Calculated properties

At the ωB97M-V//r2SCAN+rVV10 level, tetrakis(dimethylamido)zirconium adsorbed on a full inhibitor layer of (dimethylamino)trimethylsilane (bound by SiMe3(NMe2) + H* → SiC3H9* + C2H7N; 2.8 per nm²) on OH-terminated amorphous SiO2 (4.1 OH nm⁻²) (in-plane cell area 1.45 nm²) (remark: not checked against measurements; one patch of a glass that a learned potential made; the slab has a lower form) shows an E_ads of the molecule (negative = bound) of -0.88 eV.